First-principles data

tetragonal Mo$_3$B$_2$ (201) surface in P4/mbm | r2SCAN | E$_{vac}$ − E$_F$: 4.69 eV
tetragonal LiCaIr$_4$Ge$_4$ in P4/mmm | r2SCAN | cell volume per atom: 17.5 Å³/atom
tetragonal Y$_5$NiS$_4$ in I4/m | r2SCAN | cell volume per atom: 21.5 Å³/atom
tetragonal CaTi$_3$N in P4/mmm | r2SCAN | net spin moment: 0.00 Bohr magnetons per atom